At the r²SCAN+rVV10 level, the etch step (*O)SiF3 + HF(g) + iPrOH(g) → *OH + CH3(CH(CH3)(OH))(g) + SiF4(g) (HF breaking the last Si-O back bond, with iPrOH as the proton's relay; once the site has reacted with 2 HF) on SiO2 (amorphous, OH surface density 4.1/nm²) (at the Si that starts bonded to F at 1.56, F at 1.57, F at 1.57 and O at 1.60 Å, whose 1.60 Å bond breaks, 1.45 nm² cell) (remark: one patch of a glass that a learned potential made; one site of one small amorphous model; the saddle covers only part of the step; the surface is metastable, as it has a lower form) shows a vibrational zero-point correction to ΔE‡ with respect to the pre-reaction adsorption complex of -0.03 eV and a ZPE correction to the transition-state energy relative to the separated reactants of 0.10 eV.